6-atom tin cluster supported on clean CoSi<sub>2</sub>(111) with Si-Co-Si trilayer termination, most stable flat-lying geometry by r²SCAN+rVV10 -> min. d(Sn–Sn), intracluster 3.07 Å, distance to the nearest surface Co atom 2.69 Å, net atomic charge summed over the cluster, Bader method 1.75 e, net Hirshfeld spin moment of the cluster 0.0 Bohr magnetons, cluster–support adhesion energy, E<sub>adh</sub> (gas-phase cluster fixed in the adsorbed geometry as reference, positive for binding) 13.77 eV
cluster of 4 Sn atoms on Ir(111), most stable flat-lying geometry by r²SCAN+rVV10 -> min. d(Sn–Sn), intracluster 3.18 Å, distance to the nearest surface Ir atom 2.64 Å, net atomic charge summed over the cluster, Bader method 2.27 e, net Hirshfeld spin moment of the cluster 0.0 Bohr magnetons, cluster–support adhesion energy, E<sub>adh</sub> (gas-phase cluster fixed in the adsorbed geometry as reference, positive for binding) 14.95 eV
5-atom tin cluster adsorbed on the α-cristobalite SiO<sub>2</sub>(101) surface bearing 2.4 trimethylsiloxy and 2.4 OH groups per nm², lowest in energy among the heaped or upright isomers by r²SCAN+rVV10 (remark: may include a change of the surface itself) -> min. d(Sn–Sn), intracluster 2.80 Å, distance to the nearest surface H atom 3.02 Å, net atomic charge summed over the cluster, Bader method 0.11 e, net Hirshfeld spin moment of the cluster 0.0 Bohr magnetons, cluster–support adhesion energy, E<sub>adh</sub> (gas-phase cluster fixed in the adsorbed geometry as reference, positive for binding) 0.55 eV
Sn_5 cluster on the bare TiSi<sub>2</sub>(001) surface of the C54 phase, most stable flat-lying geometry by r²SCAN+rVV10 (remark: the thin slab distorts; the surface is metastable, as it has a lower form) -> min. d(Sn–Sn), intracluster 2.98 Å, distance to the nearest surface Si atom 2.60 Å, net atomic charge summed over the cluster, Bader method -0.19 e, net Hirshfeld spin moment of the cluster 0.0 Bohr magnetons, cluster–support adhesion energy, E<sub>adh</sub> (gas-phase cluster fixed in the adsorbed geometry as reference, positive for binding) 12.63 eV